aqueous species Ga(H2NSO3)(H2O)5²⁺, octahedral, singlet, ligand bound by 1 sulfuryl O; ligand, in any protonation state: sulfamate by B3LYP-D4/C-PCM with no outer waters => bond length from Ga to the ligand's sulfuryl O 1.977 Å, min. Ga–water bond length 1.993 Å, longest Ga–OH2 bond length 2.007 Å